DFT results

Compound; Method; Remark; Result
β-Ga2O3/β-Al0.25In0.25Ga1.5O3 interface, strained to β-Ga2O3 (001); a dielectric-dependent hybrid with spin–orbit coupling; this method failed a lab check: barrier for holes; hole barrier from the first layer into the second -0.00674 eV
β-Al0.5Ga1.5O3/β-AlGaO3 on β-Al0.5Ga1.5O3(001); a dielectric-dependent hybrid with spin–orbit coupling; this method failed a lab check: barrier for holes; hole barrier from the first layer into the second 0.131 eV
La0.5Bi0.5Al0.25Sc0.75O3/NaSbO3 on NaNbO3(001); a dielectric-dependent hybrid with spin–orbit coupling; -; "hole barrier from the first layer into the second 1.66 eV; theoretical first layer's gap 3.59 eV; theoretical second layer's gap 3.48 eV"
CaSnO3/PbHf0.5Ti0.5O3 interface, strained to La0.5Y0.5ScO3 (001); a dielectric-dependent hybrid with spin–orbit coupling; -; "hole barrier from the first layer into the second -1.66 eV; theoretical first layer's gap 4.79 eV; theoretical second layer's gap 3.26 eV"
PbTiO3/KTa0.5Sb0.5O3 interface, strained to Ba0.5Pb0.5TiO3 (001); a dielectric-dependent hybrid with spin–orbit coupling; -; "hole barrier from the first layer into the second 1.57 eV; theoretical first layer's gap 2.42 eV; theoretical second layer's gap 5.14 eV"
In0.625Al0.375P/ZnSe0.875Te0.125 interface, strained to GaAs (110); HSE06 with spin–orbit coupling; -; "hole barrier from the first layer into the second 0.105 eV; theoretical first layer's gap 2.08 eV; theoretical second layer's gap 2.08 eV"
β-Ga2O3/β-Al1.25Ga0.75O3 interface, strained to β-Al1.25Ga0.75O3 (010); a dielectric-dependent hybrid with spin–orbit coupling; this method failed a lab check: barrier for holes; hole barrier from the first layer into the second 0.0649 eV
In0.4375Al0.5625P/Zn0.75Mg0.25S0.25Se0.75 interface, strained to Ge (110); HSE06 with spin–orbit coupling; -; "hole barrier from the first layer into the second 0.543 eV; theoretical first layer's gap 2.20 eV; theoretical second layer's gap 2.71 eV"